Simulation summary

When Al2PAsO8 [Cmmm] (on the lattice of Al2PSbO8) is calculated with r2SCAN+D3(BJ), the softest optical mode frequency at q = 0 (negative if unstable) is 208.4 cm⁻¹, the mean electronic dielectric constant ε<sub>∞</sub> is 3.754 and the mean long-wavelength refractive index is 1.938.

We ran DFT-HSE06 on YCo2BSi [I4mm] and found that its softest optical mode frequency at q = 0 (negative if unstable) is 187.3 cm⁻¹.

We ran DFT-HSE06 on Al3BP3Sb [P3m1] (at 6 GPa) and found that its softest optical mode frequency at q = 0 (negative if unstable) is 41.84 cm⁻¹.

We ran PET-OMat-S (machine-learned potential) on RuW<sub>3</sub>NbC<sub>5</sub> [No. 156] and found that its softest optical mode frequency at q = 0 (negative if unstable) is 85.16 cm⁻¹.

We ran DFT-PBEsol on ordered Cd<sub>0.2</sub>Zn<sub>0.8</sub>Se [No. 160] (-2.25% (0001) biaxial strain, out-of-plane dimension fixed) and found that its softest optical mode frequency at q = 0 (negative if unstable) is 27.59 cm⁻¹.

When ordered Cs<sub>0.25</sub>Rb<sub>0.25</sub>K<sub>0.5</sub>Br [No. 10] (with the lattice vectors of CsRbK<sub>2</sub>Cl<sub>4</sub>) is calculated with PET-OMat-S+D3(BJ) (machine-learned potential), the softest optical mode frequency at q = 0 (negative if unstable) is 18.52 cm⁻¹.

We ran DFT-r2SCAN on ordered Sn<sub>0.5</sub>Ge<sub>3.5</sub>C [No. 119] (biaxially strained by -1% in the (100) plane) and found that its softest optical mode frequency at q = 0 (negative if unstable) is 35.92 cm⁻¹.

When Ga<sub>4</sub>BP<sub>5</sub> [No. 119] is calculated with PET-OMat-S+D3(BJ) (machine-learned potential), the softest optical mode frequency at q = 0 (negative if unstable) is 79.15 cm⁻¹.

We ran DFT (LDA) on In2GaBi3 [I-4m2] and found that its softest optical mode frequency at q = 0 (negative if unstable) is 25.72 cm⁻¹.

We ran PET-OMat-S (machine-learned potential) on YMg<sub>2</sub>As<sub>2</sub> [No. 164] and found that its softest optical mode frequency at q = 0 (negative if unstable) is 120.0 cm⁻¹.

We ran DFT-r2SCAN on CuPt<sub>7</sub> [No. 225] and found that its softest optical mode frequency at q = 0 (negative if unstable) is 85.97 cm⁻¹.

We ran optB88-vdW on HfSeH<sub>2</sub> [No. 166] and found that its softest optical mode frequency at q = 0 (negative if unstable) is 51.31 cm⁻¹.

When Ta2Si [P-3m1] (-3% biaxial strain in the (10-10) plane, other dimensions held) is calculated with MACE-MPA-0 (machine-learned potential), the softest optical mode frequency at q = 0 (negative if unstable) is 120.2 cm⁻¹.

We ran PBEsol0 on Co2As2O7 [C2/m] (at 15 GPa) (remark: doubtful: the run may have ended in a false, metastable or unconverged electronic or spin state) and found that its softest optical mode frequency at q = 0 (negative if unstable) is -418.9 cm⁻¹.

When ZnTiSc<sub>2</sub> [No. 123] is calculated with DFT-PBEsol, the softest optical mode frequency at q = 0 (negative if unstable) is 145.0 cm⁻¹.

When PtSeSO<sub>8</sub> [No. 8] (+1.6% (010) biaxial strain, out-of-plane dimension fixed) is calculated with PET-OMat-S+D3(BJ) (machine-learned potential), the softest optical mode frequency at q = 0 (negative if unstable) is 40.57 cm⁻¹.

When NbInMg<sub>4</sub>O<sub>8</sub> [No. 216] is calculated with PET-MAD-S 1.6 (machine-learned potential), the softest optical mode frequency at q = 0 (negative if unstable) is 132.2 cm⁻¹, the lattice thermal conductivity (κ<sub>xx</sub> + κ<sub>yy</sub> + κ<sub>zz</sub>)/3 at 300 K is 10.04 W m-1 K-1 and the isotopically pure lattice thermal conductivity κ<sub>pure</sub> at 300 K, averaged over x, y and z is 10.07 W m-1 K-1.

When tin telluride [No. 62] (biaxially strained by -1% in the (100) plane) is calculated with r2SCAN+rVV10, the softest optical mode frequency at q = 0 (negative if unstable) is 20.61 cm⁻¹.

We ran DFT-HSE06 on AlPtSr<sub>2</sub> [No. 160] and found that its softest optical mode frequency at q = 0 (negative if unstable) is 68.29 cm⁻¹.

When AlB2N3 [Cm] (at 7.5 GPa) is calculated with r2SCAN+rVV10, the softest optical mode frequency at q = 0 (negative if unstable) is 152.4 cm⁻¹, the lattice thermal conductivity (κ<sub>xx</sub> + κ<sub>yy</sub> + κ<sub>zz</sub>)/3 at 300 K is 184.8 W m-1 K-1 and the isotopically pure lattice thermal conductivity κ<sub>pure</sub> at 300 K, averaged over x, y and z is 193.8 W m-1 K-1.

When TiAl3 [Pm-3m] (at 12 GPa) is calculated with MACE-MPA-0 (machine-learned potential), the softest optical mode frequency at q = 0 (negative if unstable) is 277.3 cm⁻¹.

We ran PET-OMat-S (machine-learned potential) on TiW6Ga [Amm2] and found that its softest optical mode frequency at q = 0 (negative if unstable) is 97.13 cm⁻¹.

We ran DFT-PBEsol on NbTaMo4 [Cmm2] and found that its softest optical mode frequency at q = 0 (negative if unstable) is 66.20 cm⁻¹.

When Sb<sub>3</sub>GaN<sub>2</sub>As<sub>2</sub> [No. 38] (with the lattice vectors of In<sub>3</sub>GaN<sub>2</sub>As<sub>2</sub>) is calculated with PET-OMAD-S (machine-learned potential), the softest optical mode frequency at q = 0 (negative if unstable) is -123.9 cm⁻¹.

When ordered MgS<sub>0.5</sub>Se<sub>0.5</sub> [No. 166] (biaxially strained by -0.5% in the (0001) plane) is calculated with PET-OMAD-S+D3(BJ) (machine-learned potential), the softest optical mode frequency at q = 0 (negative if unstable) is 147.2 cm⁻¹, the lattice thermal conductivity (κ<sub>xx</sub> + κ<sub>yy</sub> + κ<sub>zz</sub>)/3 at 300 K is 8.157 W m-1 K-1, the in-plane (⊥ c) lattice thermal conductivity at 300 K is 7.642 W m-1 K-1, the c-axis phonon thermal conductivity κ<sub>ph</sub> at T = 300 K is 9.186 W m-1 K-1 and the isotopically pure lattice thermal conductivity κ<sub>pure</sub> at 300 K, averaged over x, y and z is 8.465 W m-1 K-1.

We ran PET-MAD-S 1.6 (machine-learned potential) on C40 niobium disilicide and found that its softest optical mode frequency at q = 0 (negative if unstable) is 178.2 cm⁻¹.

When AgLa<sub>2</sub>F<sub>8</sub> [No. 12] is calculated with PET-MAD-S 1.6 (machine-learned potential), the softest optical mode frequency at q = 0 (negative if unstable) is 11.74 cm⁻¹.

We ran PET-MAD-S 1.6 (machine-learned potential) on BaSrCuO2Se [I4/mmm] (+1.5% biaxial strain in the (001) plane, other dimensions held) and found that its softest optical mode frequency at q = 0 (negative if unstable) is 76.90 cm⁻¹.

We ran SevenNet-l3i5 (machine-learned potential) on Ag<sub>2</sub>Au<sub>3</sub> [No. 12] and found that its softest optical mode frequency at q = 0 (negative if unstable) is 55.20 cm⁻¹.

We ran DFT-r2SCAN on Pt<sub>5</sub>Ru [No. 12] and found that its softest optical mode frequency at q = 0 (negative if unstable) is 83.34 cm⁻¹.

We ran DFT-r2SCAN on Al<sub>6</sub>GaSb<sub>3</sub>As<sub>4</sub> [No. 12] and found that its softest optical mode frequency at q = 0 (negative if unstable) is 38.37 cm⁻¹.

We ran DFT-r2SCAN on IrRuTiMg [No. 216] (biaxially strained by +1% in the (111) plane) and found that its softest optical mode frequency at q = 0 (negative if unstable) is 157.7 cm⁻¹.